Simulation summary

TiMoS2Se2 (P3m1), As_Se defect (next to 3 Ti), 1 in 8
functional: PET-OMat-S (machine-learned potential)
remark: doubtful: it includes the strain energy of another functional's geometry
substitutional energy: 1.70 eV

ZrWSe2Te2 (P3m1), vanadium-for-zirconium substitution, 1 in 4
functional: PET-OMat-S (machine-learned potential)
remark: doubtful: it includes the strain energy of another functional's geometry
substitutional energy: 1.19 eV

Mo4S3Te5 (Pm), Se substituting for S (site 3 of 3), 1 in 6
functional: PET-MAD-S 1.6 (machine-learned potential)
remark: doubtful: it includes the strain energy of another functional's geometry
substitutional energy: 0.31 eV

2H-WS2, Cr_W defect, 1 in 8
functional: PBE
remark: doubtful: it includes the strain energy of another functional's geometry
substitutional energy: 0.66 eV

CSi7 (Pmm2), Al_C defect, 1 in 4
functional: MACE-MPA-0 (machine-learned potential)
substitutional energy: -0.86 eV

Sn5Ge (P1), In_Sn defect (site 8 of 10), 1 in 20
functional: PBE
remark: doubtful: it includes the strain energy of another functional's geometry
substitutional energy: 0.30 eV

In2GaAlO6 (R3), Cd_Al defect, 1 in 4
functional: PBE
substitutional energy: 6.55 eV

TaMoS4 (Pmmn), Se substituting for S (next to 1 Mo and 2 Ta), 1 in 16
functional: r²SCAN+D3(BJ)
substitutional energy: 0.52 eV

gamma-brass Ag5Zn8, Mg_Zn defect (12-fold site), 1 in 16
functional: PET-MAD-S 1.6 (machine-learned potential)
substitutional energy: -0.33 eV

filled skutterudite LaFe4P12, As_P defect, 1 in 24
functional: MACE-MPA-0 (machine-learned potential)
substitutional energy: 0.59 eV

In4GaAs2Sb3 (Cm), Al_In defect (site 3 of 4), 1 in 12
functional: r²SCAN+rVV10+SOC
remark: doubtful: it includes the strain energy of another functional's geometry
substitutional energy: -0.20 eV

trigonal Se, P_Se defect, 1 in 27
functional: PET-OMat-S (machine-learned potential)
substitutional energy: 0.52 eV

epsilon-Fe2N-type W2C, B_C defect (site 1 of 2), 1 in 9
functional: PET-OMat-S (machine-learned potential)
substitutional energy: -0.07 eV

MoSTe (P-3m1), P_S defect, under -0.8% of biaxial strain in the (0001) plane (on the ordered crystal's own axes), 1 in 8
functional: PBE+D3(BJ)
substitutional energy: 1.40 eV

NaNbO3 (R3c), Mo_Nb defect, 1 in 6
functional: PBE
remark: doubtful
substitutional energy: 3.10 eV

In2GaP2Bi (P3m1), Ge_Bi defect, 1 in 4
functional: PET-OMat-S (machine-learned potential)
substitutional energy: -0.06 eV

Ta2Si (Ibam), Ge substituting for Si, under -1% of biaxial strain in the (100) plane, 1 in 8
functional: r2SCAN
substitutional energy: 0.92 eV

SnZnSeTe (P3m1), Al_Sn defect (3-fold site), 1 in 8
functional: LDA
remark: doubtful: it includes the strain energy of another functional's geometry
substitutional energy: -0.16 eV

Ga3NPAs (P3m1), Ge_P defect, 1 in 4
functional: LDA
substitutional energy: 1.46 eV

scheelite-type HfGeO4, Cl_O defect, 1 in 16
functional: PBEsol
remark: doubtful
substitutional energy: 5.36 eV

γ-InSe (R3m), Zn_In defect (site 1 of 2), 1 in 14
functional: PBE+D3(BJ)
remark: doubtful
substitutional energy: 0.53 eV

alpha-quartz SiO2, N_O defect, 1 in 18
functional: SevenNet-l3i5 (machine-learned potential)
substitutional energy: 5.41 eV

ScInN2 (Pmn2_1), S_N defect (next to 1 In and 3 Sc), 1 in 16
functional: r²SCAN+D3(BJ)-ATM
remark: doubtful: it includes the strain energy of another functional's geometry
substitutional energy: 0.56 eV

Mg3Zn5O8 (P3m1), La_Mg defect (site 1 of 3), 1 in 9
functional: PET-OMAD-S (machine-learned potential)
substitutional energy: 1.29 eV